DFT results

formula; space group; system; functional; remark; result; measured
orthorhombic ZnMgS2; Pna21, No. 33; -; the RPA on formation and cohesion (on r2SCAN's orbitals); -; "formation energy by the RPA -1.36 eV per atom; cohesive energy by the RPA 3.35 eV per atom"; -
SrIBr2; C2/m; -; r2SCAN+rVV10; -; bulk modulus 11 GPa; -
orthorhombic Ca5B3O9Cl; C2221, No. 20; -; PBE0; -; net moment 0.00 μB per atom; -
hexagonal SnCu3; P63/mmc, No. 194; -; r2SCAN; -; calculated band gap 0.00 eV; SnCu3 (phase not stated): band gap = 0 eV (a metal, no gap)
trigonal In2Te; P-3m1, No. 164; -; r2SCAN+rVV10; -; volume 30.1 Å³ per atom; -
monoclinic FeCuLa2O6; P21/c, No. 14; -; r2SCAN; -; volume 11.8 Å³ per atom; -
MnOs; P-6m2; j: 0.9, double counting: fixed, bands: r2scan, kelvin: 600; r2SCAN+DMFT at 600 K with J = 0.9 eV and a fixed double counting; -; magnetic ions' share of the states at the poorer edge of the gap by DMFT, taken as 0 if there is no gap or a wide band sets it 0.00 %; -
Cs2Ca3Br8; C2/m; -; r2SCAN+rVV10; -; volume 40.1 Å³ per atom; -
monoclinic HgAg2GeSe2S2; C2, No. 5; -; r2SCAN+rVV10; -; calculated least direct gap 0.51 eV; -
monoclinic CuSc2Si2; C2/m, No. 12; (20-1) surface; r2SCAN; -; surface energy 1.27 J/m²; -
rhombohedral LiSbO3; R-3, No. 148; -; r2SCAN; -; "density 5.18 g/cm³; cohesive energy 4.35 eV/atom"; -
WMn2B4; Immm; (110) surface; r2SCAN; -; surface energy 2.04 J/m²; -
ThCo2Sn2; P4/nmm; (112) surface; r2SCAN; -; work function 4.11 eV; -
MnVOF5·4H2O; P21; -; r2SCAN+U+rVV10; the magnetic order is undecided; "largest atomic moment 4.09 μB; magnetisation 0.00 T; lead of parallel spins over the best other order -1 meV per magnetic atom"; -
tetragonal Sc2AsO2; I4/mmm, No. 139; -; r2SCAN; -; bulk modulus 98 GPa; -
sigma-Ni2P2O7; P21/c, No. 14; -; r2SCAN+U+rVV10; -; "density 4.27 g/cm³; energy above competing phases -20 meV/atom"; Ni2P2O7 (β, C2/m): density = 4.1698 g/cm³ (single crystal, 853 K, X-ray density, high-temperature Weissenberg X-ray)
orthorhombic PtRb2As2; Cmcm, No. 63; -; r2SCAN; -; net moment 0.00 μB per atom; -
rhombohedral InRbBr2; R-3m, No. 166; -; AFQMC on cohesion (against r2SCAN+rVV10); -; correction by AFQMC to the cohesive energy 0.02 eV per atom; -
Rh2FeGa; Fm-3m; -; r2SCAN; -; energy of formation -0.55 eV per atom; -
tetragonal TiCrSbO6; P42nm, No. 102; -; r2SCAN+U; -; volume 10.7 Å³ per atom; -
ZnBe3Te4; P-43m; -; r2SCAN+rVV10; -; bulk modulus 59 GPa; -
monoclinic Mn8Ba8O21; Pm, No. 6; -; HSE06; -; energy of formation -2.35 eV per atom; -
triclinic Cu5O10As2; P-1, No. 2; -; r2SCAN+U; -; "largest atomic moment 0.71 μB; magnetisation 0.00 T; lead of parallel spins over the best other order -20 meV per magnetic atom"; -
monoclinic Sn2Cd2AsP3; C2, No. 5; -; r2SCAN; -; "density 4.99 g/cm³; energy above competing phases 2 meV/atom; cohesive energy 2.89 eV/atom"; -